At the HSE06 level, CsNaLi2Te2 (P4mm) shows a calculated VBM–CBM gap of 2.5 eV.
According to HSE06, SrCaBi2O6 (R3) ((10-10)-plane biaxial strain: -1.5%) has a calculated VBM–CBM gap of 3.5 eV.
At the SCAN level, Zr4Ti2O3 (C2/m) shows a calculated VBM–CBM gap of 0.0 eV.
According to optB88-vdW, AlIn3N2PAs (P1) (uniaxially strained by -3% along [001], zero transverse strain) has a calculated VBM–CBM gap of 0.2 eV.
At the PBEsol level, GaAl3As3Bi (Pmm2) shows a calculated VBM–CBM gap of 0.4 eV.
According to PBEsol+SOC, V4S3O3 (C2) has a calculated VBM–CBM gap of 0.0 eV.
At the HSE06 level, CaSb2ZrO6 (R3) shows a calculated VBM–CBM gap of 4.5 eV.
At the HSE12s+SOC level, BaPtZnIn (R3m) (uniaxially strained by +1.5% along [0001], zero transverse strain) shows a calculated VBM–CBM gap of 0.0 eV.
According to AM05, V2Al (I4/mmm) has a calculated VBM–CBM gap of 0.0 eV.
At the rVV10 level, Ba6ZrSe8 (Fm-3m) shows a calculated VBM–CBM gap of 1.8 eV.
At the LAK level, anti-K2NiF4-type Ca4As2O shows a calculated VBM–CBM gap of 1.8 eV.
At the HSE06 level, In2GaBP4 (Pmm2) shows a calculated VBM–CBM gap of 1.3 eV.